{"formula": "Sn7C", "sg": "P3m1, No. 156", "xc": "TPSS", "remark": "doubtful", "density of states within about 0.2 eV of the Fermi level [states/eV per atom]": 0.319}